First-principles data

When Cu5Si (Amm2) is calculated with DFT (r2SCAN), the a is 4.101 Å, the length of lattice vector b is 2.656 Å, the unit-cell parameter c is 12.82 Å, the calculated density is 8.226 g cm⁻³ and the ⟨d_NN⟩ is 2.494 Å. In experiments on Cu5Si (cubic, P4332), the density is 7.9 g/cm³. We ran DFT-PBE on Cr6Ge6Hf (P6/mmm) and found that its a is 5.044 Å and its unit-cell parameter c is 8.278 Å. When Al2CdO4 (Imma) ((001) in-plane biaxial strain of +1.5%) is calculated with hybrid DFT (HSE06), the a is 5.882 Å, the length of lattice vector b is 6.126 Å, the unit-cell parameter c is 8.310 Å, the calculated density is 5.110 g cm⁻³, the ⟨d_NN⟩ is 1.886 Å and the smallest first-neighbour distance of aluminum is 1.792 Å. We ran DFT (r2SCAN) on Pb2SSnTe2 (C2/m) and found that its a is 7.739 Å, its length of lattice vector b is 13.33 Å, its unit-cell parameter c is 7.737 Å, its calculated density is 7.256 g cm⁻³, its ⟨d_NN⟩ is 3.051 Å and its conventional unit-cell parameter β is 109.8 °. When AlBi4InSe8 (P2/m) (uniaxial strain ε = +2% along [100]) is calculated with DFT (r2SCAN), the a is 7.725 Å, the length of lattice vector b is 3.845 Å, the unit-cell parameter c is 13.06 Å, the calculated density is 6.891 g cm⁻³, the ⟨d_NN⟩ is 2.713 Å and the smallest first-neighbour distance of indium is 2.754 Å. When BiCl6CsMg (P312) (P = 3 GPa) is calculated with hybrid DFT (HSE06), the a is 6.828 Å, the unit-cell parameter c is 6.601 Å, the calculated density is 3.607 g cm⁻³, the ⟨d_NN⟩ is 2.589 Å and the mean bond length between the Cs site and its 6 nearest neighbours is 3.250 Å. When NiAs-type IrSn (P63/mmc) (P = 3 GPa) is calculated with DFT (r2SCAN), the a is 3.967 Å, the unit-cell parameter c is 5.622 Å, the calculated density is 13.48 g cm⁻³, the ⟨d_NN⟩ is 2.687 Å, the smallest first-neighbour distance of tin is 2.687 Å and the d_max from Sn to its first coordination shell is 2.687 Å. In experiments on IrSn (NiAs type, P63/mmc) at ambient pressure, a = 3.988, c = 5.567 Å. When FeLiMgO3 (Imm2) (uniaxial strain ε = -1.5% along [001]) is calculated with DFT (r2SCAN), the a is 2.960 Å, the length of lattice vector b is 4.090 Å, the unit-cell parameter c is 8.787 Å, the calculated density is 4.218 g cm⁻³, the ⟨d_NN⟩ is 2.037 Å and the smallest first-neighbour distance of oxygen is 2.020 Å. When Ga2SSeTe (Cm) is calculated with hybrid DFT (HSE06), the a is 12.82 Å, the length of lattice vector b is 3.938 Å, the unit-cell parameter c is 5.806 Å, the calculated density is 4.674 g cm⁻³, the ⟨d_NN⟩ is 2.385 Å and the conventional unit-cell parameter β is 113.7 °. When Cd2Hg4S3Se3 (P3m1) is calculated with DFT (r2SCAN), the a is 4.278 Å, the unit-cell parameter c is 20.94 Å, the calculated density is 6.808 g cm⁻³, the ⟨d_NN⟩ is 2.588 Å, the smallest first-neighbour distance of mercury is 2.567 Å and the d_max from Hg to its first coordination shell is 2.683 Å. We ran DFT-PBEsol on Fe3MnSi4 (R3) ((0001) in-plane biaxial strain of -0.8%) and found that its a is 6.221 Å, its unit-cell parameter c is 7.724 Å, its calculated density is 6.443 g cm⁻³, its ⟨d_NN⟩ is 2.261 Å, its smallest first-neighbour distance of iron is 2.253 Å and its d_max from Fe to its first coordination shell is 2.727 Å. We ran DFT (r2SCAN) on AgBa4CuO8 (Cmmm) and found that its a is 5.767 Å, its length of lattice vector b is 13.01 Å, its unit-cell parameter c is 5.770 Å, its calculated density is 6.508 g cm⁻³ and its ⟨d_NN⟩ is 2.182 Å.